Simulation summary

| compound | space group | system | theory | remark | result |
|---|---|---|---|---|---|
| Nb2Ta8Zr | - | (001)-oriented film, ~7 Å thick, indexed on the ordered crystal's axes, outermost Ta replaced by V | r²SCAN | - | electronic DOS in a window of about ±0.2 eV centered on the Fermi energy 1.142 states/eV per atom |
| Hf3Ta2C5 | C2/m | neutral Hf-on-Ta antisite, 30-atom cell, from the pure elements | PET-MAD-S 1.6 (machine-learned potential) | - | ΔEf -0.81 eV |
| tetragonal Cu2SrAsSb | P4/nmm | Bi replacing Sb, 1 out of 8 | r2SCAN+SOC | doubtful: it includes the strain energy of another functional's geometry | ΔE_sub 0.63 eV |
| tetragonal Ag2La5Sb | I4/mcm | - | HSE06 | - | electronic DOS in a window of about ±0.4 eV centered on the Fermi energy 0.959 states/eV per atom |
| orthorhombic strontium stannate | Imma | Fe replacing Sn, 1 out of 6 | r²SCAN | - | net spin magnetisation per cell 4 Bohr magnetons; maximum spin magnetic moment on a single atom 3.425 Bohr magnetons |
| Ti3Pt2NiGe3 | P3m1 | neutral Ti vacancy (next to 6 Ge, 3 Ni and 1 Pt), 36-atom cell | HSE06 | - | calculated maximum bandgap in the neighbourhood of the Fermi energy 0.806 eV; calculated HOMO-LUMO gap 0.000 eV |
| cubic RuNb3 | Pm-3n | neutral C at an interstitial site, cell size N_atoms = 32 | HSE06 | - | electronic DOS in a window of about ±0.4 eV centered on the Fermi energy 0.516 states/eV per atom |
| tetragonal ZnPt2CaSi | P4/nmm | neutral Pt-on-Si antisite, 30-atom cell, chemical potentials of the pure elements | r2SCAN+SOC | doubtful: it includes the strain energy of another functional's geometry | ΔEf 1.25 eV |
| trigonal Sr7Ba2 | P-3m1 | (0001) facet, d_slab = 12.3 Å | PBEsol | doubtful | electronic DOS in a window of about ±0.2 eV centered on the Fermi energy 1.413 states/eV per atom |
| monoclinic Co4Si5 | P2_1/m | - | OFR2 | - | electronic DOS in a window of about ±0.4 eV centered on the Fermi energy 0.347 states/eV per atom |
| tetragonal InRh3Mg2 | P4/mmm | - | v2-sregTM | - | electronic DOS in a window of about ±0.4 eV centered on the Fermi energy 0.451 states/eV per atom |
| GaAu4Hf | - | (100)-oriented film, thickness ≈ 7 Å, indexed as {110} in the underlying tetragonal cell, Ag substituted for the outermost Au | HSE06 | - | calculated Eg 0.00 eV |
| Hf4TaN4 | I4/m | (100) surface, 14.0 Å film | r²SCAN | - | electron work function 2.74 eV |
| hexagonal VWTa2S8 | P-6m2 | P replacing S (site 4 of 4), 1 out of 24 | HSE06+D3(BJ) | doubtful | DOS spin polarization near EF -22.47 %; net spin magnetisation per cell 8.371 Bohr magnetons |
| tetragonal SnScTe | P4/nmm | In replacing Sc, 1 out of 8 | r2SCAN+SOC | - | electronic DOS in a window of about ±0.4 eV centered on the Fermi energy 0.480 states/eV per atom |
| triclinic PtCl2Br2 | P-1 | - | HISS | - | calculated maximum bandgap in the neighbourhood of the Fermi energy 2.053 eV; calculated HOMO-LUMO gap 2.053 eV |